First-principles data

Formula & Case & Method & Remark & Result \\
\hline
InGaZnO$_{4}$ in the amorphous state & In atom (bonded to 5 O; 3.20 Å from the defect) at an O vacancy holding two H (charge 0; as two H on metals; the missing O was bonded to 1 Ga and 3 Zn; nearest metals Zn at 1.7 Å, Zn at 1.9 Å, Zn at 2.5 Å, Ga at 3.1 Å and In at 3.4 Å) & r2SCAN & such values missed their lab check, which had only other elements; a learned potential made the glass & quadrupole coupling C_Q of ¹¹⁵In -90 MHz; field-gradient asymmetry η 0.87 \\
amorphous In-Ga-Zn oxide (In:Ga:Zn = 3:1:2) & In atom (bonded to 4 O; to 6 O without the defect; 2.50 Å from the defect) at interstitial H (charge +1; as a hydroxyl; nearest metals In at 2.5 Å, Zn at 2.5 Å, Zn at 2.5 Å, Ga at 2.7 Å and Ga at 3.0 Å) & LAK on r2SCAN geometries & such values missed their lab check, which had only other elements; a learned potential made the glass & quadrupole coupling C_Q of ¹¹⁵In 122 MHz \\